Calculated properties

## CoTeBr in C2/m, #12
PBEsol+DMFT results
theoretical bandgap energy: 0.3 eV

## ordered GeS0.5Se0.25Te0.25(010) in P21/m, #11, 7.8 Å film
HSE06 results
theoretical bandgap energy: 1.0 eV